Calculated properties

Q: What does rev-vdW-DF2 give for an ordered monolayer of the sulfonic acid C8H18O3S (R-SO3H → RSO3* + ½ H2, R = octyl) on bare Ta(110) (4.35 molecules per nm², 1 per cell) (remark: this kind of calculation missed its lab check)?
A: The SAM thickness (uncoated surface's top atom to molecules' top atom, H atoms excluded) is 11.4 angstrom.

Q: What does rev-vdW-DF2 give for an ordered monolayer of the thiol C11H22S (R-SH → RS* + H*, R = undec-10-enyl, H* on a surface anion) on bare AlN(10-10) (3.24 molecules per nm², 1 per cell) (remark: this kind of calculation missed its lab check)?
A: The SAM thickness (uncoated surface's top atom to molecules' top atom, H atoms excluded) is 10.1 angstrom.